- InGaZnO4 in a low-density amorphous state at 5.24 g/cm³, Zn atom (bonded to 5 O; 3.34 Å from the defect) at interstitial H (charge -1; as H on metal; nearest metals Zn at 1.8 Å, In at 1.9 Å, Zn at 2.7 Å, Ga at 2.7 Å and In at 2.8 Å): r2SCAN (remark: not checked against measurements; a learned potential made the glass; usually not the lowest form at this charge; includes a lasting rearrangement of the glass; without the cell's charged background, about 0.2 eV higher per unit of positive charge; with the core hole its sign may differ) Zn 1s XPS binding energy shift (initial-state approximation) referenced to the mean of all Zn sites in the defect-free film -0.01 eV, defect-induced initial-state shift in the Zn 1s binding energy of the same atom -0.05 eV